gas-phase reaction GeH3(SiH3) → GeH3 + SiH3 by PBE0-D3(BJ) -> d(Ge-Si) to the leaving ligand in the reactant 2.370 Å, cumulative Wiberg-Mayer bond order of the leaving ligand to the remaining fragment 1.00, reciprocal of the compliance constant of the bond that breaks 163 N/m, atoms-in-molecules (AIM) charge on the leaving ligand in the reactant 0.17 e, unrelaxed electronic dissociation energy 312 kJ/mol